LiCuAl<sub>2</sub>Si (P3m1) by DFT (r2SCAN) -> magnetic moment 0.00 Bohr magnetons per atom